Relaxed structures from a DFT study of Pd on Ru's site at the basal ⟨a⟩ edge dislocation in Ru (P63/mmc)

They can include metastable forms and reference structures, such as a clean host or a free molecule. Learned potentials proposed many of the starting structures, and made any amorphous part.

The defect in the dipole's cell (PdRu743), relaxed in PBEsol with the first 500 atoms held:
744
Lattice="41.8698 0 0 0.0729 25.5336 2.3305 0 0 9.3219" pbc="T T T"
Ru 9.901 5.577 0.554
Ru 4.471 1.298 0.74
Ru 15.733 1.311 0.733
Ru 7.262 1.406 0.698
Ru 10.095 1.443 0.69
Ru 12.938 1.419 0.696
Ru 4.173 5.471 0.749
Ru 16.022 5.474 0.738
Ru 7.103 5.578 0.681
Ru 13.245 5.621 0.669
Ru 26.88 0.746 0.822
Ru 29.653 0.678 0.839
Ru 32.44 0.684 0.839
Ru 35.215 0.752 0.82
Ru 24.102 0.865 0.804
Ru 37.989 0.869 0.803
Ru 21.319 1.009 0.784
Ru 40.768 1.008 0.784
Ru 1.676 1.15 0.764
Ru 18.534 1.159 0.763
Ru 29.698 4.915 0.788
Ru 32.416 4.92 0.789
Ru 26.981 4.971 0.786
Ru 35.134 4.976 0.785
Ru 24.264 5.072 0.781
Ru 37.849 5.077 0.781
Ru 21.541 5.201 0.775
Ru 40.57 5.202 0.775
Ru 1.43 5.335 0.768
Ru 18.815 5.339 0.767
Ru 8.628 3.496 1.405
Ru 11.547 3.532 1.365
Ru 0.19 3.17 1.537
Ru 20.036 3.173 1.536
Ru 2.963 3.311 1.514
Ru 17.249 3.324 1.504
Ru 5.788 3.47 1.456
Ru 14.428 3.473 1.461
Ru 36.436 7.144 1.549
Ru 38.963 11.541 1.546
Ru 28.304 2.821 1.577
Ru 31.051 2.791 1.58
Ru 33.801 2.825 1.576
Ru 25.554 2.906 1.566
Ru 36.548 2.911 1.566
Ru 22.799 3.031 1.552
Ru 39.3 3.033 1.553
Ru 39.115 7.257 1.551
Ru 20.35 7.39 1.56
Ru 41.782 7.389 1.557
Ru 2.553 7.53 1.575
Ru 17.712 7.539 1.58
Ru 5.15 7.698 1.622
Ru 15.136 7.723 1.636
Ru 41.578 11.687 1.561
Ru 2.316 11.837 1.58
Ru 17.971 11.848 1.583
Ru 4.92 11.984 1.602
Ru 15.368 11.998 1.605
Ru 7.533 12.089 1.621
Ru 10.146 12.115 1.636
Ru 12.755 12.094 1.623
Ru 41.43 16 1.55
Ru 2.19 16.139 1.56
Ru 4.835 16.262 1.568
Ru 7.493 16.35 1.574
Ru 15.468 16.273 1.569
Ru 10.153 16.38 1.577
Ru 12.812 16.356 1.575
Ru 7.663 7.888 1.708
Ru 12.62 7.874 1.74
Ru 10.159 7.818 1.769
Ru 11.422 5.6 2.842
Ru 8.68 5.588 2.918
Ru 8.665 1.425 3.028
Ru 11.523 1.447 3.008
Ru 14.332 1.374 3.049
Ru 5.598 5.536 3.048
Ru 25.491 0.802 3.143
Ru 36.601 0.806 3.144
Ru 22.711 0.936 3.125
Ru 39.378 0.937 3.123
Ru 0.287 1.079 3.105
Ru 19.927 1.083 3.104
Ru 3.072 1.224 3.084
Ru 17.135 1.235 3.081
Ru 5.876 1.366 3.051
Ru 31.057 4.91 3.119
Ru 33.775 4.941 3.117
Ru 25.622 5.018 3.114
Ru 36.492 5.023 3.114
Ru 22.904 5.135 3.109
Ru 39.209 5.138 3.109
Ru 0.062 5.268 3.103
Ru 20.179 5.269 3.102
Ru 2.804 5.402 3.094
Ru 17.424 5.408 3.087
Ru 14.637 5.551 3.055
Ru 39.031 9.393 3.096
Ru 41.662 9.532 3.106
Ru 2.405 9.682 3.123
Ru 17.877 9.694 3.126
Ru 41.514 13.845 3.095
Ru 2.259 13.991 3.11
Ru 4.883 14.128 3.126
Ru 15.413 14.139 3.127
Ru 7.516 14.218 3.138
Ru 12.781 14.225 3.141
Ru 10.149 14.255 3.145
Ru 41.309 18.143 3.099
Ru 2.106 18.274 3.105
Ru 18.208 18.285 3.106
Ru 4.784 18.389 3.108
Ru 15.529 18.399 3.109
Ru 7.47 18.469 3.11
Ru 10.157 18.503 3.111
Ru 12.845 18.476 3.11
Ru 38.25 22.219 3.148
Ru 41.029 22.362 3.119
Ru 1.918 22.499 3.104
Ru 18.419 22.509 3.104
Ru 4.67 22.621 3.091
Ru 15.664 22.633 3.09
Ru 7.418 22.709 3.08
Ru 10.166 22.745 3.076
Ru 12.916 22.717 3.08
Ru 28.269 0.706 3.165
Ru 31.045 0.668 3.172
Ru 33.83 0.711 3.159
Ru 4.992 9.849 3.151
Ru 15.295 9.866 3.158
Ru 7.577 9.971 3.202
Ru 10.145 9.992 3.228
Ru 12.716 9.982 3.209
Ru 10.095 3.496 3.707
Ru 12.965 3.523 3.729
Ru 4.374 3.387 3.818
Ru 15.847 3.402 3.819
Ru 7.219 3.535 3.766
Ru 6.004 24.78 3.836
Ru 14.339 24.794 3.835
Ru 8.776 24.852 3.818
Ru 11.563 24.857 3.816
Ru 29.679 2.797 3.911
Ru 32.426 2.8 3.909
Ru 26.929 2.857 3.902
Ru 35.174 2.863 3.902
Ru 24.178 2.965 3.89
Ru 37.924 2.969 3.89
Ru 21.42 3.101 3.875
Ru 40.679 3.101 3.876
Ru 1.574 3.241 3.858
Ru 18.645 3.248 3.851
Ru 35.094 7.098 3.878
Ru 37.776 7.198 3.88
Ru 21.679 7.32 3.885
Ru 40.451 7.322 3.884
Ru 1.236 7.458 3.894
Ru 19.028 7.463 3.896
Ru 3.858 7.61 3.922
Ru 16.419 7.627 3.931
Ru 40.271 11.614 3.884
Ru 1.012 11.762 3.901
Ru 3.618 11.914 3.922
Ru 16.671 11.926 3.925
Ru 6.225 12.043 3.942
Ru 14.065 12.057 3.946
Ru 40.121 15.926 3.873
Ru 0.873 16.07 3.886
Ru 3.511 16.205 3.895
Ru 16.792 16.215 3.895
Ru 6.163 16.311 3.901
Ru 14.141 16.321 3.902
Ru 8.823 16.374 3.906
Ru 11.482 16.376 3.906
Ru 39.795 20.197 3.889
Ru 0.649 20.329 3.881
Ru 3.369 20.455 3.876
Ru 16.955 20.466 3.876
Ru 6.086 20.557 3.871
Ru 8.803 20.618 3.868
Ru 11.521 20.618 3.868
Ru 14.239 20.567 3.871
Ru 36.747 24.236 3.919
Ru 39.541 24.381 3.892
Ru 0.451 24.524 3.873
Ru 19.899 24.53 3.872
Ru 3.228 24.663 3.855
Ru 17.116 24.674 3.852
Ru 6.408 7.809 3.983
Ru 13.884 7.835 4.021
Ru 8.841 12.116 3.961
Ru 11.449 12.112 3.962
Ru 8.9 7.882 4.086
Ru 11.399 7.853 4.086
Ru 10.269 5.571 5.209
Ru 13.051 5.58 5.301
Ru 21.319 1.009 5.445
Ru 40.768 1.008 5.445
Ru 1.677 1.151 5.426
Ru 18.533 1.158 5.423
Ru 4.471 1.296 5.399
Ru 15.732 1.314 5.398
Ru 7.263 1.408 5.362
Ru 10.099 1.441 5.35
Ru 12.938 1.415 5.354
Ru 29.699 4.918 5.45
Ru 32.417 4.917 5.449
Ru 26.981 4.971 5.446
Ru 35.133 4.976 5.447
Ru 24.264 5.072 5.442
Ru 37.85 5.078 5.442
Ru 21.542 5.2 5.436
Ru 40.57 5.203 5.437
Ru 1.424 5.335 5.429
Ru 18.805 5.34 5.428
Ru 4.2 5.466 5.408
Ru 16.055 5.485 5.403
Ru 6.974 5.611 5.356
Ru 37.711 9.328 5.423
Ru 40.349 9.462 5.431
Ru 1.101 9.605 5.444
Ru 19.177 9.613 5.447
Ru 40.21 13.77 5.416
Ru 0.951 13.918 5.433
Ru 3.57 14.062 5.449
Ru 39.986 18.074 5.423
Ru 0.77 18.21 5.434
Ru 3.444 18.335 5.437
Ru 16.87 18.346 5.438
Ru 6.126 18.435 5.439
Ru 14.188 18.442 5.44
Ru 8.813 18.493 5.441
Ru 11.502 18.498 5.441
Ru 0.54 22.431 5.442
Ru 19.799 22.439 5.442
Ru 3.295 22.563 5.428
Ru 17.041 22.574 5.428
Ru 6.044 22.671 5.416
Ru 8.793 22.734 5.408
Ru 11.54 22.739 5.406
Ru 14.29 22.681 5.415
Ru 26.879 0.745 5.482
Ru 29.655 0.68 5.501
Ru 32.442 0.682 5.499
Ru 35.215 0.753 5.481
Ru 24.102 0.865 5.465
Ru 37.99 0.869 5.463
Ru 3.703 9.761 5.466
Ru 16.585 9.782 5.469
Ru 6.28 9.925 5.505
Ru 14.003 9.938 5.516
Ru 16.725 14.076 5.45
Ru 6.198 14.183 5.463
Ru 8.833 14.246 5.474
Ru 14.098 14.19 5.466
Ru 11.465 14.251 5.474
Ru 39.644 22.291 5.46
Ru 8.864 9.995 5.552
Ru 11.425 9.997 5.553
Ru 8.654 3.524 6.037
Ru 5.778 3.46 6.131
Ru 11.563 3.492 6.06
Ru 14.411 3.491 6.104
Ru 10.173 24.868 6.145
Ru 28.303 2.821 6.237
Ru 31.052 2.791 6.241
Ru 33.8 2.825 6.238
Ru 25.555 2.905 6.227
Ru 36.549 2.911 6.227
Ru 22.8 3.03 6.213
Ru 39.301 3.033 6.214
Ru 0.189 3.17 6.199
Ru 20.034 3.174 6.195
Ru 2.968 3.313 6.171
Ru 17.253 3.323 6.17
Ru 36.436 7.144 6.209
Ru 39.115 7.258 6.212
Ru 20.35 7.39 6.219
Ru 41.782 7.389 6.219
Ru 2.556 7.528 6.234
Ru 17.717 7.541 6.242
Ru 38.963 11.541 6.207
Ru 41.578 11.687 6.222
Ru 2.316 11.837 6.241
Ru 17.971 11.849 6.244
Ru 41.43 15.999 6.211
Ru 2.19 16.139 6.221
Ru 4.835 16.262 6.229
Ru 7.493 16.349 6.235
Ru 15.468 16.273 6.23
Ru 10.152 16.38 6.238
Ru 12.812 16.356 6.235
Ru 38.414 20.13 6.224
Ru 41.158 20.264 6.215
Ru 2.01 20.394 6.209
Ru 18.316 20.404 6.209
Ru 4.727 20.509 6.204
Ru 15.597 20.52 6.204
Ru 7.445 20.594 6.2
Ru 10.162 20.626 6.198
Ru 12.879 20.6 6.2
Ru 38.146 24.308 6.234
Ru 21.291 24.456 6.213
Ru 40.931 24.453 6.213
Ru 1.84 24.595 6.194
Ru 18.507 24.604 6.193
Ru 4.617 24.726 6.174
Ru 15.727 24.736 6.174
Ru 7.388 24.823 6.159
Ru 12.949 24.831 6.153
Ru 5.148 7.696 6.282
Ru 15.139 7.734 6.302
Ru 4.92 11.984 6.263
Ru 15.369 11.998 6.266
Ru 7.533 12.088 6.28
Ru 10.145 12.115 6.297
Ru 12.755 12.094 6.286
Ru 35.341 24.166 6.268
Ru 10.139 7.82 6.431
Ru 7.669 7.877 6.381
Ru 12.633 7.89 6.387
Ru 8.727 5.606 7.514
Ru 11.46 5.591 7.553
Ru 3.073 1.223 7.745
Ru 17.135 1.237 7.741
Ru 5.872 1.363 7.715
Ru 8.673 1.441 7.674
Ru 11.529 1.432 7.689
Ru 14.325 1.382 7.705
Ru 5.578 5.539 7.727
Ru 14.614 5.551 7.693
Ru 7.418 22.709 7.742
Ru 10.167 22.744 7.737
Ru 12.915 22.716 7.74
Ru 28.265 0.705 7.822
Ru 31.051 0.667 7.833
Ru 33.826 0.711 7.824
Ru 25.493 0.8 7.807
Ru 36.601 0.808 7.803
Ru 22.712 0.935 7.785
Ru 39.378 0.937 7.785
Ru 0.286 1.079 7.766
Ru 19.926 1.083 7.765
Ru 31.057 4.91 7.78
Ru 33.775 4.941 7.779
Ru 25.622 5.018 7.775
Ru 36.492 5.023 7.775
Ru 22.904 5.135 7.77
Ru 39.209 5.138 7.77
Ru 0.06 5.268 7.764
Ru 20.178 5.269 7.763
Ru 2.807 5.401 7.752
Ru 17.427 5.41 7.752
Ru 39.031 9.393 7.757
Ru 41.662 9.532 7.768
Ru 2.405 9.682 7.783
Ru 17.878 9.694 7.788
Ru 4.992 9.846 7.812
Ru 15.296 9.871 7.82
Ru 41.515 13.844 7.756
Ru 2.259 13.991 7.771
Ru 4.883 14.127 7.786
Ru 15.413 14.14 7.789
Ru 7.516 14.219 7.8
Ru 12.781 14.225 7.801
Ru 10.149 14.255 7.806
Ru 41.309 18.143 7.761
Ru 2.105 18.275 7.767
Ru 18.207 18.285 7.767
Ru 4.785 18.389 7.769
Ru 15.53 18.399 7.77
Ru 7.469 18.47 7.771
Ru 10.158 18.503 7.772
Ru 12.845 18.476 7.771
Ru 38.255 22.221 7.804
Ru 41.028 22.362 7.781
Ru 1.919 22.499 7.765
Ru 18.419 22.508 7.765
Ru 4.671 22.622 7.751
Ru 15.664 22.633 7.752
Ru 7.572 9.978 7.861
Ru 10.147 9.992 7.889
Ru 12.711 9.979 7.872
Ru 7.233 3.523 8.403
Ru 10.09 3.501 8.373
Ru 12.978 3.547 8.415
Ru 21.419 3.101 8.536
Ru 40.678 3.101 8.538
Ru 1.576 3.241 8.517
Ru 18.647 3.249 8.515
Ru 4.365 3.387 8.488
Ru 15.836 3.402 8.469
Ru 35.094 7.1 8.539
Ru 37.776 7.197 8.541
Ru 21.679 7.32 8.545
Ru 40.451 7.322 8.545
Ru 40.271 11.614 8.545
Ru 40.12 15.926 8.534
Ru 0.873 16.071 8.547
Ru 39.789 20.197 8.549
Ru 0.649 20.33 8.542
Ru 3.37 20.455 8.537
Ru 16.956 20.466 8.537
Ru 6.086 20.557 8.532
Ru 8.803 20.615 8.529
Ru 11.521 20.622 8.529
Ru 14.238 20.566 8.532
Ru 0.45 24.524 8.534
Ru 19.899 24.531 8.533
Ru 3.229 24.663 8.515
Ru 17.116 24.675 8.513
Ru 6.003 24.781 8.498
Ru 8.778 24.85 8.479
Ru 14.338 24.793 8.495
Ru 11.565 24.858 8.479
Ru 29.678 2.797 8.571
Ru 32.425 2.8 8.572
Ru 26.929 2.857 8.563
Ru 35.175 2.863 8.563
Ru 24.178 2.964 8.551
Ru 37.923 2.969 8.551
Ru 1.237 7.458 8.554
Ru 19.03 7.463 8.559
Ru 3.858 7.607 8.583
Ru 16.42 7.631 8.595
Ru 1.012 11.762 8.562
Ru 3.618 11.912 8.583
Ru 16.671 11.928 8.587
Ru 6.224 12.047 8.604
Ru 8.841 12.112 8.62
Ru 11.449 12.118 8.625
Ru 14.064 12.053 8.607
Ru 3.511 16.204 8.556
Ru 16.792 16.216 8.557
Ru 6.163 16.312 8.562
Ru 14.141 16.32 8.564
Ru 8.823 16.373 8.567
Ru 11.483 16.377 8.567
Ru 36.747 24.234 8.578
Ru 39.541 24.382 8.554
Ru 6.411 7.811 8.66
Ru 13.888 7.837 8.66
Ru 8.905 7.877 8.739
Ru 11.405 7.865 8.753
Ru 37.71 9.328 10.084
Ru 40.349 9.461 10.092
Ru 1.102 9.605 10.105
Ru 19.177 9.613 10.107
Ru 3.701 9.763 10.126
Ru 16.581 9.779 10.133
Ru 40.21 13.77 10.077
Ru 0.951 13.918 10.094
Ru 3.57 14.063 10.11
Ru 16.725 14.075 10.112
Ru 6.198 14.181 10.124
Ru 8.833 14.248 10.134
Ru 11.465 14.249 10.136
Ru 14.098 14.192 10.126
Ru 39.985 18.074 10.086
Ru 0.77 18.21 10.094
Ru 3.444 18.335 10.098
Ru 16.87 18.346 10.099
Ru 6.126 18.434 10.101
Ru 14.188 18.444 10.101
Ru 8.813 18.495 10.102
Ru 11.502 18.497 10.102
Ru 39.642 22.291 10.123
Ru 0.54 22.431 10.102
Ru 19.8 22.439 10.104
Ru 3.295 22.563 10.089
Ru 17.041 22.575 10.089
Ru 6.044 22.671 10.077
Ru 8.793 22.735 10.068
Ru 11.541 22.739 10.069
Ru 14.289 22.68 10.076
Ru 6.283 9.923 10.167
Ru 14.004 9.938 10.177
Ru 8.863 10.001 10.21
Ru 11.424 9.991 10.218
Ru 4.617 24.724 10.837
Ru 15.725 24.739 10.833
Ru 7.392 24.823 10.816
Ru 12.953 24.833 10.817
Ru 10.167 24.869 10.807
Ru 38.411 20.131 10.888
Ru 41.159 20.264 10.876
Ru 2.01 20.394 10.87
Ru 18.316 20.404 10.87
Ru 4.728 20.509 10.865
Ru 15.597 20.52 10.865
Ru 7.445 20.593 10.861
Ru 10.162 20.626 10.859
Ru 12.88 20.6 10.861
Ru 35.346 24.169 10.926
Ru 38.145 24.309 10.896
Ru 21.292 24.456 10.874
Ru 40.932 24.453 10.874
Ru 1.84 24.595 10.855
Ru 18.506 24.604 10.854
Pd 28.514 15.557 1.444
Ru 31.062 7.029 1.546
Ru 25.691 7.135 1.548
Ru 28.376 7.062 1.547
Ru 33.751 7.064 1.547
Ru 28.439 11.309 1.516
Ru 31.075 11.279 1.509
Ru 33.705 11.315 1.516
Ru 25.805 11.394 1.527
Ru 36.339 11.406 1.53
Ru 23.186 11.535 1.545
Ru 33.642 15.556 1.452
Ru 25.921 15.666 1.489
Ru 36.231 15.686 1.503
Ru 23.355 15.844 1.528
Ru 38.817 15.849 1.534
Ru 20.736 16.004 1.549
Ru 23.013 7.253 1.551
Ru 20.575 11.691 1.562
Ru 18.113 16.149 1.561
Ru 28.583 17.69 2.941
Ru 31.081 17.697 2.887
Ru 33.554 17.661 2.932
Ru 28.466 13.408 3.043
Ru 31.074 13.422 3.019
Ru 33.688 13.446 3.035
Ru 25.855 13.539 3.049
Ru 26.071 17.786 3.011
Ru 36.075 17.833 3.033
Ru 28.34 4.935 3.118
Ru 28.409 9.178 3.083
Ru 31.068 9.159 3.079
Ru 33.728 9.185 3.082
Ru 25.752 9.266 3.088
Ru 36.386 9.271 3.088
Ru 23.109 9.388 3.095
Ru 20.483 9.534 3.108
Ru 36.301 13.549 3.052
Ru 23.25 13.688 3.073
Ru 38.906 13.694 3.076
Ru 20.646 13.848 3.093
Ru 18.035 14.001 3.112
Ru 23.503 17.998 3.078
Ru 38.666 18.003 3.083
Ru 20.87 18.148 3.098
Ru 23.967 22.215 3.148
Ru 21.185 22.365 3.122
Ru 26.809 22.044 3.214
Ru 35.438 22.072 3.189
Ru 32.564 22.011 3.284
Ru 29.665 22.052 3.264
Ru 29.757 11.283 3.846
Ru 32.388 11.291 3.841
Ru 29.796 15.544 3.774
Ru 32.359 15.542 3.758
Ru 27.213 15.599 3.813
Ru 34.94 15.608 3.809
Ru 24.633 15.755 3.844
Ru 29.718 7.035 3.877
Ru 32.406 7.042 3.876
Ru 27.033 7.092 3.878
Ru 24.351 7.193 3.88
Ru 27.122 11.342 3.856
Ru 35.023 11.351 3.854
Ru 24.495 11.463 3.866
Ru 37.652 11.47 3.868
Ru 21.88 11.613 3.883
Ru 19.273 11.769 3.903
Ru 37.519 15.77 3.851
Ru 22.045 15.925 3.87
Ru 19.427 16.078 3.887
Ru 25.167 20.05 3.914
Ru 37.017 20.066 3.911
Ru 22.415 20.2 3.889
Ru 19.678 20.338 3.882
Ru 25.486 24.223 3.92
Ru 22.685 24.38 3.895
Ru 34.234 19.925 3.968
Ru 28.187 19.962 4.012
Ru 28.279 24.124 3.964
Ru 31.121 24.097 3.97
Ru 33.954 24.125 3.957
Ru 30.972 19.965 4.109
Ru 29.827 17.683 5.231
Ru 32.325 17.66 5.219
Ru 27.342 17.712 5.282
Ru 34.816 17.72 5.331
Ru 27.08 9.215 5.416
Ru 29.739 9.16 5.412
Ru 32.399 9.162 5.411
Ru 35.058 9.223 5.415
Ru 24.429 9.323 5.422
Ru 21.794 9.46 5.431
Ru 29.773 13.423 5.356
Ru 32.379 13.42 5.354
Ru 27.156 13.477 5.372
Ru 34.996 13.491 5.374
Ru 24.553 13.612 5.392
Ru 37.604 13.618 5.395
Ru 21.949 13.769 5.414
Ru 19.341 13.926 5.434
Ru 24.805 17.911 5.387
Ru 37.364 17.922 5.394
Ru 22.195 18.075 5.42
Ru 19.542 18.218 5.433
Ru 25.371 22.135 5.498
Ru 36.843 22.144 5.501
Ru 22.574 22.291 5.466
Ru 28.253 22.021 5.591
Ru 31.121 22.04 5.611
Ru 33.997 22 5.556
Ru 31.072 15.545 6.085
Ru 28.504 15.555 6.101
Ru 33.643 15.563 6.112
Ru 31.063 7.033 6.207
Ru 25.691 7.139 6.209
Ru 28.375 7.06 6.209
Ru 33.75 7.065 6.208
Ru 23.013 7.253 6.212
Ru 28.44 11.313 6.177
Ru 31.072 11.281 6.171
Ru 33.706 11.316 6.178
Ru 25.808 11.398 6.19
Ru 36.338 11.405 6.191
Ru 23.186 11.537 6.205
Ru 20.576 11.691 6.223
Ru 25.935 15.674 6.161
Ru 36.23 15.682 6.164
Ru 23.347 15.844 6.191
Ru 38.817 15.849 6.194
Ru 20.739 16.004 6.21
Ru 18.112 16.149 6.222
Ru 23.794 20.13 6.23
Ru 21.041 20.269 6.215
Ru 24.083 24.304 6.237
Ru 26.582 19.988 6.263
Ru 35.617 19.995 6.273
Ru 29.696 24.092 6.311
Ru 32.551 24.11 6.291
Ru 26.885 24.163 6.269
Ru 32.528 19.949 6.41
Ru 29.778 19.942 6.465
Ru 31.068 17.717 7.538
Ru 33.565 17.647 7.605
Ru 28.6 17.661 7.565
Ru 28.409 9.184 7.743
Ru 31.068 9.155 7.74
Ru 33.728 9.185 7.744
Ru 25.753 9.263 7.749
Ru 36.386 9.271 7.749
Ru 28.465 13.446 7.696
Ru 31.074 13.421 7.678
Ru 33.689 13.446 7.694
Ru 25.853 13.538 7.71
Ru 36.301 13.549 7.715
Ru 23.25 13.691 7.733
Ru 38.906 13.694 7.737
Ru 26.085 17.818 7.686
Ru 36.075 17.83 7.693
Ru 23.507 17.998 7.736
Ru 38.669 18.001 7.742
Ru 28.34 4.938 7.778
Ru 23.109 9.389 7.757
Ru 20.483 9.535 7.768
Ru 20.646 13.848 7.755
Ru 18.035 14.002 7.773
Ru 20.871 18.148 7.759
Ru 23.969 22.215 7.813
Ru 21.183 22.366 7.782
Ru 32.586 22.043 7.916
Ru 26.79 22.067 7.856
Ru 35.428 22.061 7.864
Ru 29.675 22.005 7.955
Ru 32.358 15.536 8.428
Ru 29.803 15.554 8.408
Ru 29.719 7.036 8.538
Ru 32.407 7.04 8.538
Ru 27.032 7.09 8.539
Ru 24.351 7.192 8.541
Ru 27.121 11.345 8.511
Ru 29.759 11.285 8.5
Ru 32.389 11.291 8.504
Ru 35.023 11.353 8.514
Ru 24.494 11.465 8.528
Ru 37.652 11.47 8.529
Ru 21.88 11.613 8.544
Ru 27.212 15.606 8.45
Ru 34.939 15.61 8.469
Ru 24.642 15.76 8.508
Ru 37.521 15.768 8.513
Ru 22.046 15.926 8.531
Ru 19.429 16.078 8.547
Ru 19.679 20.338 8.543
Ru 19.273 11.769 8.563
Ru 27.975 19.92 8.635
Ru 34.104 19.959 8.643
Ru 25.196 20.066 8.576
Ru 37.044 20.061 8.57
Ru 22.405 20.199 8.551
Ru 28.282 24.118 8.623
Ru 31.122 24.095 8.628
Ru 33.956 24.129 8.621
Ru 25.484 24.23 8.585
Ru 22.684 24.38 8.555
Ru 31.306 19.946 8.774
Ru 29.833 17.754 9.843
Ru 32.318 17.661 9.899
Ru 27.157 13.448 10.028
Ru 29.775 13.388 10.009
Ru 32.379 13.424 10.019
Ru 34.997 13.488 10.035
Ru 27.355 17.735 9.983
Ru 34.813 17.721 9.975
Ru 24.809 17.91 10.039
Ru 27.08 9.215 10.075
Ru 29.738 9.159 10.071
Ru 32.398 9.162 10.072
Ru 35.058 9.221 10.077
Ru 24.429 9.322 10.083
Ru 21.793 9.46 10.092
Ru 24.551 13.607 10.052
Ru 37.603 13.619 10.056
Ru 21.95 13.771 10.076
Ru 19.341 13.925 10.094
Ru 37.364 17.924 10.055
Ru 22.194 18.075 10.082
Ru 19.542 18.218 10.094
Ru 22.572 22.29 10.124
Ru 28.238 21.988 10.226
Ru 33.982 22.012 10.238
Ru 25.381 22.139 10.17
Ru 36.852 22.144 10.154
Ru 31.134 22.039 10.266
Ru 31.08 15.549 10.739
Ru 26.585 19.984 10.946
Ru 35.634 19.995 10.915
Ru 23.794 20.127 10.886
Ru 21.041 20.269 10.877
Ru 26.893 24.156 10.935
Ru 24.082 24.302 10.899
Ru 29.689 24.104 10.951
Ru 32.546 24.096 10.967
Ru 32.511 19.934 11.119
Ru 29.779 19.958 11.1
